Task: estimate the a mean-field microkinetic model on rev-vdW-DF2 (worse than guessing on published processes) result for the MoH2(EtCp)2/CH3OH thermal ALD process for Mo on Mo(110) (doses: 10 Pa for 2 s then 100 Pa for 10 s, with 5 s purges) (remark: this model missed its lab check; the precursor already loosens a ligand as it lands; the model has no sink for the precursor's carbon, so any that stays limits growth; no growth of Mo, with solid C favoured; that may be false, as this functional puts deposition too far uphill).
Answer: net Mo atom uptake per ALD cycle at 100 °C 0.00 atoms/nm², net Mo atom uptake per ALD cycle at 200 °C 0.00 atoms/nm², net Mo atom uptake per ALD cycle at 300 °C 0.00 atoms/nm² and net Mo atom uptake per ALD cycle at 400 °C 0.00 atoms/nm²